First-principles data

We ran DFT-PBEsol on Ru2Ag (P-6m2, hexagonal) and found that its theoretical band gap is 0.0 eV.
We ran DD-r2SCANH on ZnGeO3 ilmenite and found that its theoretical band gap is 5.7 eV.
When bixbyite In2O3 (Ia-3, cubic) (biaxially strained by +1.2% in the (001) plane) is calculated with GW (G0W0@r2SCAN), the theoretical band gap is 1.9 eV. When unstrained In2O3 (bixbyite, Ia-3) is measured, the band gap is 2.7 eV (indirect, from optical absorption, approximate).
We ran DFT-HSE06 on CaZn3SeTe3 (R3m, rhombohedral) and found that its theoretical band gap is 2.2 eV.
When GaBNP (P3m1, trigonal) (biaxially strained by -3.6% in the (0001) plane) is calculated with PBE0@PBE, the theoretical band gap is 2.0 eV.
We ran DD-r2SCANH on cotunnite (PbCl2) (at 8 GPa) and found that its theoretical band gap is 5.0 eV. Experiment gives PbCl2 (orthorhombic, Pnma) at ambient pressure a band gap of 4.88 eV (298 K).
When ZrCu6Al (P4/mmm, tetragonal) (constrained to the ZrNi6Al lattice) is calculated with WC, the theoretical band gap is 0.0 eV.
When IrCo2Si3 (P4/mmm, tetragonal) is calculated with WC, the theoretical band gap is 0.0 eV.
We ran DFT-HSE06 on La3ZnCd2 (P4/mmm, tetragonal) (constrained to the La3ZnIn2 lattice) and found that its theoretical band gap is 0.0 eV.
When zinc-blende MgSe (F-43m, cubic) (biaxially strained by +1.5% in the (001) plane) is calculated with r2SCAN+D3(BJ), the theoretical band gap is 3.3 eV. As measured, unstrained MgSe (zinc blende, F-43m) has a band gap of 4.05 eV (300 K).
When Cu2CdTiS2Se2 (Fmm2, orthorhombic) (constrained to the Cu2ZnTiS2Se2 lattice) is calculated with DFT-HSE06, the theoretical band gap is 1.5 eV.
We ran DFT-r2SCAN on Fe2Co (I4/mmm, tetragonal) and found that its theoretical band gap is 0.0 eV.